First-principles data

compound & space group & functional & result \\
\hline
Br$_{6}$HfV & P-31m & r2SCAN+U+rVV10 & electron DOS effective mass 4.1 m_e; effective density of states at the conduction band edge at 300 K 2.1e+20 cm⁻³; E(next same-spin CB) − E(lowest CB) 0.44 eV; hole mass 28 m_e; hole density-of-states effective mass 19 m_e; effective density of states at the valence band edge at 300 K 2e+21 cm⁻³ \\
O$_{6}$PbPu$_{2}$ & C2/m & DFT (r2SCAN) & electron DOS effective mass 20 m_e; effective density of states at the conduction band edge at 300 K 2.2e+21 cm⁻³; E(next same-spin CB) − E(lowest CB) 0.08 eV; hole mass 13 m_e; hole density-of-states effective mass 8.9 m_e; effective density of states at the valence band edge at 300 K 6.7e+20 cm⁻³ \\
ClCrLaO$_{4}$ & C2/m & DFT (r2SCAN) & electron DOS effective mass 3.5 m_e; effective density of states at the conduction band edge at 300 K 1.6e+20 cm⁻³; energy distance from the lowest conduction band to the next 0.04 eV; hole mass 1.9 m_e; hole density-of-states effective mass 10 m_e; effective density of states at the valence band edge at 300 K 8.1e+20 cm⁻³ \\
Ag$_{6}$Br$_{5}$F & P3m1 & r2SCAN+rVV10 & electron DOS effective mass 0.32 m_e; effective density of states at the conduction band edge at 300 K 4.5e+18 cm⁻³; energy distance from the lowest conduction band to the next 0.81 eV; hole mass 1.8 m_e; hole density-of-states effective mass 3.0 m_e; effective density of states at the valence band edge at 300 K 1.3e+20 cm⁻³ \\
C$_{14}$H$_{15}$N$_{5}$S$_{2}$ & P-1 & r2SCAN+rVV10 & electron DOS effective mass 6.2 m_e; effective density of states at the conduction band edge at 300 K 3.9e+20 cm⁻³; energy distance from the lowest conduction band to the next 0.09 eV; hole mass 26 m_e; hole density-of-states effective mass 14 m_e; effective density of states at the valence band edge at 300 K 1.4e+21 cm⁻³ \\
Cd$_{2}$Cl$_{9}$MnRb$_{3}$ & P-3m1 & r2SCAN+U+rVV10 & electron DOS effective mass 0.32 m_e; effective density of states at the conduction band edge at 300 K 4.5e+18 cm⁻³; E(next same-spin CB) − E(lowest CB) 1.44 eV; hole mass 0.80 m_e; hole density-of-states effective mass 1.7 m_e; effective density of states at the valence band edge at 300 K 5.4e+19 cm⁻³ \\
Cd$_{2}$Li$_{3}$O$_{6}$Ru & C2/m & DFT (r2SCAN) & electron DOS effective mass 7.5 m_e; effective density of states at the conduction band edge at 300 K 5.2e+20 cm⁻³; E(next same-spin CB) − E(lowest CB) 0.12 eV; hole mass 4.3 m_e; hole density-of-states effective mass 6.2 m_e; effective density of states at the valence band edge at 300 K 3.9e+20 cm⁻³ \\
GaSe$_{2}$Te & P1 & r2SCAN+rVV10 & electron DOS effective mass 0.79 m_e; effective density of states at the conduction band edge at 300 K 1.8e+19 cm⁻³; energy distance from the lowest conduction band to the next 1.00 eV; hole mass 1.6 m_e; hole density-of-states effective mass 2.7 m_e; effective density of states at the valence band edge at 300 K 1.1e+20 cm⁻³ \\